DFT results

crystal  theory  remark  thermochemical reaction threshold ΔE(0 K) [eV]
the gas-phase dissociative electron attachment e⁻ + Mo(C2H4)(CO)2 → Mo(CO)2⁻ + C2H4  ωB97M-V//ωB97X-D3(BJ)  not checked against measurements  0.77